Simulation summary

When cubic KTaO<sub>3</sub>(100) grown on cubic BaSnO<sub>3</sub>(100) is calculated with r2SCAN+rVV10 with HSE06 band edges, the valence band step from BaSnO<sub>3</sub> to KTaO<sub>3</sub> is -1.20 eV and the conduction band step from BaSnO<sub>3</sub> to KTaO<sub>3</sub> is -0.358 eV.
When monoclinic LaTaO<sub>4</sub>(100) grown on cubic Si(110) is calculated with r2SCAN+rVV10 with HSE06 band edges, the valence band step from Si to LaTaO<sub>4</sub> is -4.06 eV and the conduction band step from Si to LaTaO<sub>4</sub> is -0.179 eV.
When monoclinic Al<sub>2</sub>O<sub>3</sub>(100) grown on orthorhombic LaYO<sub>3</sub>(100) is calculated with r2SCAN+rVV10 with HSE06 band edges, the valence band step from LaYO<sub>3</sub> to Al<sub>2</sub>O<sub>3</sub> is -0.523 eV and the conduction band step from LaYO<sub>3</sub> to Al<sub>2</sub>O<sub>3</sub> is -0.240 eV.
When ilmenite-type CaSnO<sub>3</sub>(10-14) grown on cubic Li<sub>2</sub>Te(110), coincidence cell 2 is calculated with r2SCAN+rVV10 with HSE06 band edges, the valence band step from Li<sub>2</sub>Te to CaSnO<sub>3</sub> is -3.04 eV and the conduction band step from Li<sub>2</sub>Te to CaSnO<sub>3</sub> is -1.15 eV.